DFT results

crystal	space group	case	method	mean atomic volume [Å3/atom]
GaAl2N2P	P3m1, trigonal	-	SevenNet-l3i5 (machine-learned potential)	13.6
NbZn	P21/m, monoclinic	-	r2SCAN	16.0
Ti3In	Pm-3n	-	PBEsol	17.4
NbWC	P4/nmm	-	r2SCAN	13.1
Cu4Sn	I4/m, tetragonal	+0.8% biaxial strain in the (001) plane	HSE06	14.0
AlNb2Ru3	P4/mmm, tetragonal	-	PET-OMat-S (machine-learned potential)	15.3
W2RuPt3Ni2	Fmmm, orthorhombic	-	PBEsol	13.8
MgCd3Zn2O6	P3m1, trigonal	-	PBEsol	13.9